First-principles data

Task: estimate the PET-OMAD-S (machine-learned potential) result for the (10-11) facet of CuRh4 [#166] (4.6 Å film).
Answer: surface energy 2.36 J/m^2

Q: What does DFT-r2SCAN give for the V_Pt⁰ defect in BaBiPt [#187] (24-atom cell, from the pure elements)?
A: The energy of formation is 0.69 eV.

Q: What does DFT-PBEsol give for a (010)-oriented film of O4TiV (about 8 Å thick ({100} on the underlying tetragonal axes), with Se for the outermost O)?
A: The vacuum work function is 4.82 eV.

Q: What does MEAM (force field) give for the (100) facet of Co3Mn [#139] (5.2 Å film)?
A: The surface energy is 2.00 J/m^2.

Q: What does DFT-HSE06 give for Al5Ga2P2Sb6Si [#8] (middle pair)?
A: The calculated largest E_g near the Fermi energy is 0.510 eV and the calculated energy gap between occupied and unoccupied states is 0.000 eV.

Q: What does rVV10 give for the Bi_Mo defect (site 2 of 2) in Mo2Se8TaTi [#25] (1 in 8)?
A: The near-Fermi-level density of states (DOS, window half-width ≈ 0.4 eV) is 0.558 states/eV per atom.

Q: What does DFT-HSE06 give for CuK5Sb2 [#166]?
A: The calculated largest E_g near the Fermi energy is 1.473 eV and the calculated energy gap between occupied and unoccupied states is 1.473 eV.

Q: What does rev-vdW-DF2 give for a (101)-oriented film of Ag4RuY5 (about 10 Å thick (on the ordered crystal's own axes), with Zn for the outermost Ag)?
A: The calculated VBM–CBM gap is 0.00 eV.

Q: What does MACE-MPA-0 (machine-learned potential) give for a neutral Eu vacancy in Eu2Hf2O7 [Fd-3m] (44-atom cell, from the pure elements)?
A: The energy of formation is 10.21 eV.

Task: estimate the mBEEF result for the (100) facet of FeGeHf [#139] (3.7 Å film) (remark: doubtful: it includes the strain energy of another functional's geometry).
Answer: surface energy 2.20 J/m^2

Task: estimate the DFT-PBEsol result for the Cd_Zr defect in Co2Si2Zr [#139] (1 in 5).
Answer: substitution energy 3.63 eV

Q: What does SCAN give for the Pt_i⁰ defect in GaMgPt2 [#194] (32-atom cell)?
A: The near-Fermi-level density of states (DOS, window half-width ≈ 0.4 eV) is 0.359 states/eV per atom.

Q: What does MACE-MPA-0 (machine-learned potential) give for a neutral Ir vacancy in NbIrNi4 [F-43m] (24-atom cell, from the pure elements)?
A: The energy of formation is 2.54 eV.

Q: What does DFT-PBEsol give for P substituting for As (site 2 of 3) in InAl5N3As3 [Cm] (1 in 9)?
A: The substitution energy is -0.48 eV.

Task: estimate the BEEF-vdW result for Ge3Ni12Zn [#229].
Answer: magnetic moment 0.12 Bohr magnetons per atom

Q: What does DFT-r2SCAN give for Co substituting for Ge (4-fold site) in Ge3N4 [I41/amd] (1 in 12) (remark: doubtful: the moment doesn't fit the electron count, so bands are partly filled on this k-mesh)?
A: The calculated largest E_g near the Fermi energy is 0.463 eV and the calculated energy gap between occupied and unoccupied states is 0.000 eV.

Task: estimate the optB88-vdW result for the H_O defect (site 1 of 6) in NbO5Ta [#5] (1 in 20) (remark: doubtful: it includes the strain energy of another functional's geometry).
Answer: substitution energy 5.21 eV

Task: estimate the WC result for ScZrTaO6 [P42nm].
Answer: orientationally averaged effective hole mass (harmonic average) 1.971 m₀

Task: estimate the HISS+SOC result for the Se_Te defect in ordered SnS0.5Te0.5 [#26] (1 in 8).
Answer: calculated largest E_g near the Fermi energy 0.775 eV and calculated energy gap between occupied and unoccupied states 0.775 eV

Q: What does HISS+SOC give for the (100) facet of IrNi2Rh [#119] (5.4 Å film)?
A: The vacuum work function is 5.10 eV.

Q: What does HISS give for the (10-10) surface of Ti5Ni7 [P-3m1] (12.4 Å film) (remark: doubtful: it includes the strain energy of another functional's geometry)?
A: The surface energy is 2.13 J/m^2.

Task: estimate the rev-vdW-DF2 result for an atomically thin sheet of InSiTe3 [#162] (1 layer).
Answer: CBM effective mass 0.34 m₀

Q: What does DFT-HSE06 give for the Sn_Ge⁰ defect in ordered Sn0.5Ge0.5Se2 [#112] (24-atom cell)?
A: The average outward movement of the atoms coordinating the defect site is 0.164 angstrom and the max. displacement of host atoms is 0.169 angstrom.

Q: What does HSEsol give for the (100) facet of ordered HgS0.4Te0.6 [#119] (8.9 Å film) (remark: doubtful: the cells may differ in a second way, such as a distortion that only some of them made, so their differences needn't come from the stated change)?
A: The calculated VBM–CBM gap is 1.03 eV.

Q: What does r²SCAN+rVV10 give for the (110) facet of B2CS [#122] (7.3 Å film)?
A: The calculated VBM–CBM gap is 0.92 eV.

Q: What does DFT-r2SCAN give for the V_Sn⁰ defect (site 2 of 2) in ordered Cd1.5Zn0.5SnO4 [#6] (28-atom cell)?
A: The average outward movement of the atoms coordinating the defect site is 0.181 angstrom and the max. displacement of host atoms is 0.422 angstrom.

Task: estimate the DFT-r2SCAN result for Co8NbTi6V [#139] (remark: doubtful: it includes the strain energy of another functional's geometry).
Answer: energy relative to the composition-weighted average of Ti3VCo4 and Ti3NbCo4 in their P4/mmm forms -47.16 meV per atom

Task: estimate the r²SCAN+D3(BJ) result for the Se_S⁰ defect in PtSSe3Ta [#156] (24-atom cell, from the pure elements).
Answer: energy of formation 0.43 eV

Q: What does DFT-HSE06 give for the Cu_Fe defect (site 2 of 5) in B4CoFe7 [#38] (1 in 21)?
A: The near-Fermi-level density of states (DOS, window half-width ≈ 0.4 eV) is 0.283 states/eV per atom, the spin polarisation of the electronic states near the Fermi level is -14.25 %, the M_tot per cell is 59.12 μB and the max. atomic spin moment m_s is 3.106 μB.

Q: What does r²SCAN+D3(BJ)-ATM give for the N_S defect in Cl5Rb2STa [#107] (1 in 4)?
A: The M_tot per cell is 1 μB and the max. atomic spin moment m_s is 0.647 μB.

Task: estimate the DFT-HSE06 result for the He_i⁰ defect in ordered PbSe0.8Te0.2 [#139] (30-atom cell).
Answer: calculated largest E_g near the Fermi energy 0.698 eV and calculated energy gap between occupied and unoccupied states 0.698 eV

Task: estimate the DFT (LDA) result for the P_B defect in B2La3Pt9Zn [#164] (1 in 4).
Answer: near-Fermi-level density of states (DOS, window half-width ≈ 0.4 eV) 0.302 states/eV per atom